DFT results

| crystal | space group | case | method | remark | result |
|---|---|---|---|---|---|
| pristine (001) facet of C54-type TiSi2 | - | C atom (bonded to 3 H and Ga) of intact adsorbed GaMe3, areal coverage of 0.64 per square nanometer | PBEsol ΔSCF on r²SCAN+rVV10 geometries | not checked against measurements; the thin slab distorts; the surface is metastable, as it has a lower form; at best metastable, as a reacted form is lower | chemical shift ΔE_b of the C 1s core level, vacuum-referenced by adding the adsorbate-free surface's work function, relative to C bound to 3 H and Ga in an isolated Ga(CH3)3 molecule -2.22 eV |
| SiO2 (amorphous, 4.1 surface OH per nm²) | - | C atom (in C7H18NSi, which has no bond to the surface; bonded to 2 H and 2 C; one of 2 alike) of reacted trimethyl(pyrrolidino)silane (turned into C7H18NSi (with H from the slab, with no bond to the surface)), areal coverage of 0.69 per square nanometer | PBEsol ΔSCF on r²SCAN+rVV10 geometries | not checked against measurements; one small patch, and a learned potential made the glass; the surface is metastable, as it has a lower form; other products may be lower | core-level C 1s binding-energy shift (relative to C bonded to 2 H and 2 C in gaseous SiMe3(NC4H8)) 0.12 eV |
| clean Mo(110) | - | C atom (bonded to 3 H and Hf, and to 3 Mo of the surface) of intact adsorbed HfCp2Me2, areal coverage of 0.89 per square nanometer | r²SCAN ΔSCF on r²SCAN+rVV10 geometries | not checked against measurements; partly dissociated, with a bond stretched by over 18%; at best metastable, as a reacted form is lower | core-level C 1s binding-energy shift (relative to C bonded to 3 H and Hf in gaseous HfCp2Me2, after adding the adsorbate-free surface's work function) 1.14 eV; initial-state part of the C 1s shift (relative to C bonded to 3 H and Hf in gaseous HfCp2Me2, after adding the adsorbate-free surface's work function) 3.96 eV; final-state (screening) part of the C 1s shift (relative to C bonded to 3 H and Hf in gaseous HfCp2Me2, after adding the adsorbate-free surface's work function) -2.82 eV |
| hydroxyl-covered monoclinic HfO2(-111) with OH densities of 2.3 nm⁻² (terminal) and 2.3 nm⁻² (bridging) | - | C atom (bonded to H, 2 C and Ru, and to Hf of the surface) of intact adsorbed RuCp2, areal coverage of 0.76 per square nanometer | PBEsol ΔSCF on r²SCAN+rVV10 geometries | not checked against measurements | core-level C 1s binding-energy shift (relative to C bonded to H, 2 C and Ru in gaseous RuCp2) -0.44 eV |
| Ru(0001) surface with a 1/4 ML p(2×2) oxygen adlayer in hcp hollow sites | - | C atom (bonded to H and 2 C; one of 5 alike) of intact adsorbed aniline, areal coverage of 0.99 per square nanometer | r²SCAN ΔSCF on r²SCAN+rVV10 geometries | not checked against measurements | C 1s BE shift from C coordinated to H and 2 C in gaseous aniline (bonds to heavy atoms 1.39 and 1.39 Å), aligned to the vacuum level by adding the WF of the adsorbate-free surface -0.53 eV; initial-state part of the C 1s shift (relative to C bonded to H and 2 C in gaseous aniline, 1.39 and 1.39 Å from its heavy neighbours, after adding the adsorbate-free surface's work function) 1.32 eV; final-state (screening) part of the C 1s shift (relative to C bonded to H and 2 C in gaseous aniline, 1.39 and 1.39 Å from its heavy neighbours, after adding the adsorbate-free surface's work function) -1.85 eV |
| OH/H-terminated Si(100)-(2×1) (one of each per dimer, all OH on the same side of the dimer row) | - | C atom (in C7H6O; bonded to H, O and C, and to Si of the surface) of reacted benzaldehyde (inserted into a surface Si-Si bond), areal coverage of 0.85 per square nanometer | PBEsol ΔSCF on r²SCAN+rVV10 geometries | not checked against measurements; other products may be lower | core-level C 1s binding-energy shift (relative to C bonded to H, O and C in gaseous benzaldehyde) -2.79 eV |
| pristine RuAl(110) | - | C atom (bonded to H and 2 C, and to 2 Ru of the surface; one of 2 alike) of intact adsorbed MgCp2, areal coverage of 1.00 per square nanometer | r²SCAN ΔSCF on r²SCAN+rVV10 geometries | not checked against measurements; partly dissociated, with a bond stretched by over 18%; at best metastable, as a reacted form is lower | core-level C 1s binding-energy shift (relative to C bonded to H, 2 C and Mg in gaseous MgCp2, after adding the adsorbate-free surface's work function) -0.61 eV; initial-state part of the C 1s shift (relative to C bonded to H, 2 C and Mg in gaseous MgCp2, after adding the adsorbate-free surface's work function) 2.04 eV; final-state (screening) part of the C 1s shift (relative to C bonded to H, 2 C and Mg in gaseous MgCp2, after adding the adsorbate-free surface's work function) -2.65 eV |
| amorphous InGaZnO4 with 6.9 OH per nm² | - | C atom (bonded to 3 H and N; one of 2 alike) of intact adsorbed SiH3(NMe2), coverage 0.86 per nm² | PBEsol ΔSCF on r²SCAN+rVV10 geometries | not checked against measurements; one small patch, and a learned potential made the glass; the surface is metastable, as it has a lower form; partly dissociated, with a bond stretched by over 18% | core-level C 1s binding-energy shift (relative to C bonded to 3 H and N in gaseous SiH3(NMe2)) -1.11 eV |
| (0001)-oriented α-Al2O3 with its surface hydroxylated to 15.3 bridging OH per nm² | - | C atom (bonded to 2 H, C and Ga; one of 3 alike) of intact adsorbed GaEt3, areal coverage of 0.73 per square nanometer | HSE06 ΔSCF on r²SCAN+rVV10 geometries | not checked against measurements | core-level C 1s binding-energy shift (relative to C bonded to 2 H, C and Ga in gaseous GaEt3) -1.59 eV |
| Ir(111) with a quarter monolayer of O adsorbed at fcc hollows in a (2×2) pattern | - | C atom (bonded to 3 H and C; one of 2 alike) of intact adsorbed AlMe2(OiPr), areal coverage of 0.98 per square nanometer | RPBE ΔSCF on r²SCAN+rVV10 geometries | not checked against measurements; at best metastable, as a reacted form is lower | core-level C 1s binding-energy shift (relative to C bonded to 3 H and C in gaseous AlMe2(OiPr), after adding the adsorbate-free surface's work function) -0.86 eV |
| CoSi2(111) (bare, Si-Co-Si termination) | - | C atom (in C2F3O; bonded to O and C, and to Co of the surface) of reacted CF3COOH (split into OH (on Co and Si) and C2F3O (on Co and Si)), areal coverage of 0.91 per square nanometer | r²SCAN ΔSCF on r²SCAN+rVV10 geometries | not checked against measurements; other products may be lower | C 1s CLS (reference: C bonded to 2 O and C in CF3COOH gas, adsorbate-free surface WF added) -6.09 eV; initial-state contribution to the C 1s core-level shift relative to C bonded to 2 O and C in gas-phase CF3COOH (work function of the adsorbate-free surface added) -0.79 eV; final-state effect on the carbon 1s core-level shift from carbon bonded to 2 O and another C in an isolated CF3COOH molecule after vacuum-level alignment with the adsorbate-free surface's work function -5.30 eV |
| 4H-SiC | P63mc | As on Si's site, 4H polytype, charge +1, on the Si site with 4 C at 1.88 to 1.89 Å, atom: C with 3 Si at 1.90 to 1.91 Å and 1 As at 1.92 Å, 1.9 Å from the defect | PBEsol ΔSCF on r²SCAN geometries | such values missed their lab check | ΔE_B(C 1s) relative to the same site in the perfect lattice 1.05 eV; C 1s binding energy minus its site-averaged value in the defect-free lattice 1.03 eV |
| beta-Si3N4 | P63/m | C on Si's site next to C on Si's site, charge -2, atom: C with 3 N at 1.45 to 1.50 Å and 1 C at 1.54 Å, part of the defect | r²SCAN ΔSCF | such values missed their lab check | ΔE_B(C 1s) relative to C_Si (q = 0) -2.69 eV; initial-state contribution to the C 1s core-level shift relative to substitutional C on the Si site in charge state 0 -2.73 eV; final-state relaxation contribution to the C 1s BE shift (reference: C on the Si sublattice at charge 0) 0.04 eV |
| clean W(110) | - | C atom (bonded to 3 H and Si, and to W of the surface) of intact adsorbed SiMe3(NHSiMe3), areal coverage of 0.88 per square nanometer | RPBE ΔSCF on r²SCAN+rVV10 geometries | not checked against measurements; at best metastable, as a reacted form is lower | core-level C 1s binding-energy shift (relative to C bonded to 3 H and Si in gaseous SiMe3(NHSiMe3), after adding the adsorbate-free surface's work function) -0.96 eV |
| bare Cu(111) | - | C atom (in C8H8O2Ru; bonded to 2 H and 2 C; one of 2 alike) of reacted tricarbonyl(1,3-cyclohexadiene)ruthenium (split into C8H8O2Ru (on Cu) and CO (on Cu)), coverage 1.14 per nm² | RPBE ΔSCF on r²SCAN+rVV10 geometries | not checked against measurements; other products may be lower; the hole is probably overscreened in this small cell; a charge-transfer final state, so the main line may lie higher | core-level C 1s binding-energy shift (relative to C bonded to 2 H and 2 C in gaseous Ru(chd)(CO)3, after adding the adsorbate-free surface's work function) -0.99 eV |
| SiO2/4H-SiC(11-20) interface | - | C atom (bonded to 4 Si at 1.82 to 1.88 Å; 1.8 Å from the defect's centre; 2.3 Å into the 4H-SiC from the interface) at a Si dangling bond (backed by three C) (charge 0; spin moment 1 μB; 0.8 Å into the 4H-SiC from the interface) in a stack | HSE06 ΔSCF | atoms' shifts narrowly missed their lab check; one small model of the interface; the mean of any spin-split line | C 1s core-level shift relative to the same atom in the defect-free structure 0.04 eV |